Calculated properties

B₉Ba₄F₁₂N₉Zr (space group C2) / G0W0 with spin-orbit coupling / theoretical band gap Eg 6.74 eV